DFT results

SiC [F-43m, #216], at the lattice parameters of GeC | PBE | computed lowest direct band-gap energy E_dir: 4.324 eV [experimental value: unstrained SiC (cubic, F-43m): smallest direct gap = 6.0 eV (300 K)]
ilmenite-type MnSnO3 [R-3, #148], (0001) plane strained biaxially by -1.5% | LDA | computed band gap: 0.00 eV